formula  space group  system  functional  result
AgCu2Sn (001) surface  Cmcm, orthorhombic  8.8 Å film  DFT (r2SCAN)  γ_surf 0.86 J m⁻²
alpha-GeSe  Pnma  Al substituting for Ge, 6.25% Al  rev-vdW-DF2  length of lattice vector a 11.28 Å; lattice constant b 3.901 Å; cell length c 4.247 Å; average distance from the impurity site to the 3 nearest atoms 2.457 Å; volume change per atom -0.978 %
PtCuAl4  Cmme, orthorhombic  Fe_Al defect (next to 11 Al and 4 Pt), 1 in 24  DFT-PBE  DOS near EF (about ±0.4 eV) 0.427 states/eV per atom; near-EF spin polarization -10.36 %; net spin magnetic moment per cell 2.733 μB; maximum atom-resolved spin moment 2.777 μB
WTiTeSe3  -  two-dimensional (2D) nanosheet  DFT-PBEsol  enthalpy of formation -0.61 eV per atom
B2NP  P3m1, trigonal  -  hybrid DFT (HSE06)  calculated Eg 1.20 eV
Fe2CoPd  P4/mmm, tetragonal  -  DFT-PBEsol  DOS near EF (about ±0.2 eV) 0.727 states/eV per atom; ⟨vF⟩ 3.384 10⁵ m/s; near-EF spin polarization -59.45 %; maximum atom-resolved spin moment 2.796 μB; G_VRH 80.33 GPa; VRH Young's modulus 211.7 GPa
As  Cmce, orthorhombic  two-dimensional (2D) nanosheet, 2 layers  DFT (LDA)  electron affinity χ 4.37 eV
SnSi2Ge3 (010) surface  Imm2, orthorhombic  18.2 Å film, hydrogen-capped  GLLB-SC  calculated direct band gap 0.859 eV